Simulation summary

BeGaAlTe4 (No. 82), neutral Ga-on-Al antisite (Ga_Al), simulation box of 35 atoms | r2SCAN | mean outward shift of the defect site's first shell of neighbours 0.007 Å | largest shift of a host atom 0.015 Å
Ga2Se3S2 (No. 8) | r2SCAN | volume 23.9 Å³/atom
ordered Cd0.2Zn0.8Se0.2Te0.8(11-20) surface (No. 160), 4.3 Å slab | HSE06 | mean distance to the nearest neighbour 2.545 Å | distance between the film's outermost nuclei 3.049 Å | shortest distance between two atoms 2.388 Å
CuNiV2O7 (Cc) | AM05 (remark: doubtful: the run may have ended in a false, metastable or unconverged electronic or spin state) | magnetic moment 0.18 μB/atom
In6AsSb5 (No. 1), Cd dopant on an In site (Cd_In) (site 3 of 6), substitution level 1/18 | r2SCAN (remark: doubtful) | substitution energy 0.61 eV
ordered Hf0.5Zr0.5Ge (No. 26) | r2SCAN | lattice constant a 3.910 Å | lattice constant b 5.370 Å | lattice constant c 7.037 Å
Pt3B (P6322) | SCAN | density of states within about 0.4 eV of the Fermi level 0.408 states/eV per atom
TaCrN(10-10) surface (No. 157), 13.1 Å slab | r2SCAN (remark: doubtful) | surface energy 1.88 J/m2
RuRhCo (No. 156), Zn dopant on a Rh site (Zn_Rh), substitution level 1/9 | HSE06 | largest spin moment on one atom 2.240 μB
BiSb2Te3 (No. 164), neutral Te vacancy (V_Te) (next to 3 Bi and 3 Sb), 48-atom cell, μi = μi(pure element) | MACE-MPA-0 (machine-learned potential) (remark: doubtful: it includes the strain energy of another functional's geometry) | formation energy 1.53 eV
BaPdP, (11-20) film, about 8 Å thick (on the ordered crystal's own axes), with La for the outermost Ba | PBEsol | mean distance to the nearest neighbour 2.601 Å | height between the outermost atoms 6.224 Å | distance from a replaced site to the nearest atom of the rest of the film 3.097 Å
PtCo4Ni3 (No. 25) | PBEsol | volume 11.1 Å³/atom
Hf4FeGa(1 1 0) surface (No. 124), 9.0 Å slab | r2SCAN | work function 3.24 eV
Ti5Te4 (I4/m), Zr substituting for Ti (7-fold site), 1 in 15 | HSE06 (remark: doubtful: it includes the strain energy of another functional's geometry) | substitution energy -0.24 eV
ordered Cd0.25Zn0.75Se0.5Te0.5(0 1 0) surface (No. 8), 4.2 Å slab | PBEsol | electron affinity 3.23 eV
ordered GaP0.4As0.4Sb0.2(1 0 0) surface (No. 5), 17.9 Å slab | PBEsol | electron affinity 3.79 eV
CrAlSe3 (Cmc21), sheet, 1 layer | rVV10 | electron affinity 5.01 eV
LuPtAl (Pnma), neutral C interstitial, 24-atom cell | r2SCAN | largest shift of a host atom 0.192 Å
ScRh2CoB (No. 123) | BEEF-vdW | density of states within about 0.4 eV of the Fermi level 0.463 states/eV per atom | spin polarisation near the Fermi level -55.18 % | largest spin moment on one atom 0.893 μB
TaV2C2 (No. 166), Mn dopant on a vanadium site (Mn_V), substitution level 1/14 | r2SCAN | substitution energy 0.88 eV
Hf3Ge (No. 1), Si dopant on a Ge site (Si_Ge), substitution level 1/8 | r2SCAN | density of states within about 0.4 eV of the Fermi level 0.792 states/eV per atom
KLi2AcBi2(11-20) surface (No. 164), 9.8 Å slab | HSEsol | electron affinity 2.64 eV
Cs2AuMnBr6 (No. 139), neutral Au-on-Cs antisite (Au_Cs), simulation box of 30 atoms | PBEsol (remark: doubtful: the moment doesn't fit the electron count, so bands are partly filled on this k-mesh) | theoretical gap between filled and empty levels 0.000 eV
Fe5Pt4Pd(1 1 0) surface (No. 123), 5.7 Å slab | PBEsol | density of states within about 0.2 eV of the Fermi level 0.995 states/eV per atom | spin polarisation near the Fermi level -55.23 % | largest spin moment on one atom 3.197 μB
Mg3RuPd2Sn3 (No. 189), Ga dopant on a Sn site (Ga_Sn), substitution level 1/9 | r2SCAN | lattice constant a 7.566 Å | lattice constant c 3.317 Å | mean distance from the doped site to its 4 nearest neighbours 2.643 Å | change in volume per atom -1.431 %
ordered Mg2In2.5Ga0.5(1 0 0) surface (No. 2), 10.2 Å slab | MS-PBEl | theoretical band gap 0.00 eV
Sc3ZrGa12 (No. 123), Cd dopant on a Sc site (Cd_Sc) (site 2 of 2), substitution level 1/6 | SevenNet-l3i5 (machine-learned potential) | substitution energy 2.66 eV
Nb2WMo6(0 0 1) surface (No. 12), 9.8 Å slab | PBEsol+DMFT | largest lasting moment of a d shell in the paramagnet 0.139 μB | largest instantaneous moment of a d shell 1.804 μB | mass enhancement of the quasiparticles 1.098
SrRhZn, (100) film, about 9 Å thick (on the ordered crystal's own axes), with Cu for the outermost Rh | PBEsol | mean distance to the nearest neighbour 2.631 Å | height between the outermost atoms 6.949 Å | distance from a replaced site to the nearest atom of the rest of the film 2.424 Å
Ga6PAs5 (No. 5) | HSE12 | theoretical smallest direct gap 1.793 eV | hole mass (harmonic mean over directions) 0.160 m_e
erbium oxyselenide (Er2O2Se) (No. 164) | r2SCAN-L | density of states within about 0.2 eV of the Fermi level 2.037 states/eV per atom | spin polarisation near the Fermi level -95.30 % | largest spin moment on one atom 2.790 μB
Mg2YAu2 (I4/mmm), (100) surface, 6.1 Å film | TM (remark: doubtful: it includes the strain energy of another functional's geometry) | surface energy 1.18 J/m2